Calculated properties

Compound & System & Theory & Remark & b(¹⁰⁵Pd) [A∥ = a + 2b] [MHz] \\
\hline
AlN & Pd_{Al} defect, charge +2, spin 1/2, about Cs symmetry, nucleus: Pd with 4 N at 1.96 to 2.00 Å, part of the defect and with the most spin & PBEsol on HSE06 geometries & transition-metal guests' couplings missed their lab check; the orbital term is left out, and may be large & 26.4 \\